First-principles data

r2SCAN predicts that triclinic TlRh5S8 (space group #2) has a shear modulus of 34 GPa and a Young's modulus of 88 GPa.
r2SCAN+rVV10 gives orthorhombic CaNiCo2O6 (space group #62) a shear modulus of 105 GPa and a Young's modulus of 264 GPa.